First-principles data

Rb2Br3ClF2 in #107 / DFT (r2SCAN) / crystallographic density D_x 3.43 g cm⁻³ / decomposition energy (negative if stable) 11 meV per atom / atomization energy per atom 2.57 eV/atom
TmAg2AsS4 in P2 / r2SCAN+rVV10 (remark: 4f moments left out) / magnetization M 0.00 μB per atom
Cd2Pt3NaH in #123 / DFT (r2SCAN) / V/N 14.9 Å³/atom
IrPt2Be2Zn in P4/mmm / DFT (PBEsol) / formation energy -0.63 eV/atom